compound  symmetry  system  functional  result
Fe₁₁Si(100)  #65  Fe₁₁Si termination above Fe₁₁Si  r2SCAN  outer atoms move out from slab middle (Fe) -0.01 Å; outer atoms move out from slab middle (Si) -0.01 Å
VNbP(001)  #62  Nb termination above P  r2SCAN  tensile surface stress averaged over directions 1.9 N/m